Calculated properties

When RbBiMnSe3 (P21/m) is calculated with r2SCAN+rVV10, the E above hull is 13 meV per atom, the atomisation energy per atom is 3.41 eV/atom, the ρ is 5.19 g/cc and the formation energy with SOC is -0.870 eV/atom.
We ran HSE06 on Mg$_{3}$VBr$_{8}$ (R$\bar{3}$m) and found that its theoretical minimum vertical gap between the valence and conduction bands is 4.26 eV.
We ran r2SCAN on Pd$_{3}$Pt$_{2}$Ag (P4/mmm) and found that its interband contribution to ε$_{2}$ at 0.5 eV is 119, its interband contribution to ε$_{2}$ at 0.75 eV is 74, its interband contribution to ε$_{2}$ at 1 eV is 47, its interband contribution to ε$_{2}$ at 1.25 eV is 36, its interband contribution to ε$_{2}$ at 1.5 eV is 28 and its interband contribution to ε$_{2}$ at 2 eV is 18.
We ran r2SCAN on Ba$_{2}$PtSn$_{6}$ (P$\bar{3}$m1) and found that its interband contribution to ε$_{2}$ at 3 eV is 15 and its interband contribution to ε$_{2}$ at 5 eV is 6.8.
We ran r2SCAN on LiVO2F2 (P21/m) and found that its theoretical minimum vertical gap between the valence and conduction bands is 2.83 eV.
We ran r2SCAN on MoCoNi$_{2}$ (I$\bar{4}$m2) and found that its perceptual lightness L* is 84, its CIELAB red-green coordinate a* is 1, its color parameter b* is -4 and its C*$_{ab}$ is 4.
When CrAmS3 (Pnma) is calculated with r2SCAN, the average atomic basin volume of chromium from Bader analysis is 9.6 Å^3, the average atomic basin volume of americium from Bader analysis is 19.2 Å^3 and the average atomic basin volume of sulfur from Bader analysis is 22.0 Å^3.
When Cs$_{3}$La$_{2}$PuSe$_{6}$ (C2/m) is calculated with r2SCAN+rVV10, the absolute difference between majority- and minority-spin VBM energies is 1.07 eV and the opposite-spin conduction band edge above the CBM is 0.50 eV.
We ran r2SCAN on Sc$_{2}$Ti$_{3}$Ga$_{4}$ (P2$_{1}$/c) and found that its per-atom electron population of the occupied Sc(3d) states is 1.8, its DOS-weighted average of E − E$_{F}$ over occupied Sc 3d states is -1.37 eV, its per-atom electron population of the occupied Ti(3d) states is 2.8, its DOS-weighted average of E − E$_{F}$ over occupied Ti 3d states is -1.22 eV, its per-atom electron population of the occupied Ga(4s) states is 1.2 and its DOS-weighted average of E − E$_{F}$ over occupied Ga 4s states is -6.43 eV.
When CsTm$_{2}$Cu$_{3}$Se$_{5}$ (Cmcm) is calculated with r2SCAN, the per-atom electron population of the occupied Cs(5p) states is 6.0, the DOS-weighted average of E − E$_{VBM}$ over occupied Cs 5p states is -8.67 eV, the per-atom electron population of the occupied Tm(5d) states is 2.0, the per-atom electron population of the occupied Cu(3d) states is 9.8, the DOS-weighted average of E − E$_{VBM}$ over occupied Cu 3d states is -1.94 eV and the per-atom electron population of the occupied Se(4p) states is 4.8.
We ran r2SCAN on TiPd$_{14}$In (P4/mmm) and found that its reflectance at a wavelength of 450 nm is 64 %, its reflectance at a wavelength of 550 nm is 67 %, its reflectance at a wavelength of 633 nm is 70 % and its reflectance at a wavelength of 650 nm is 70 %.
When the 121Sb Mössbauer spectrum of RbSbSeO$_{6}$ (P312) is calculated with r2SCAN, the Sb isomer shift δ (vs. InSb) is 7.56 mm/s, the quadrupole coupling eQV_zz at the Sb site is -2.75 mm/s, the antimony electric field gradient (V$_{zz}$) is 6.28 ×10²¹ V/m² and the quadrupole asymmetry parameter for antimony is 0.00.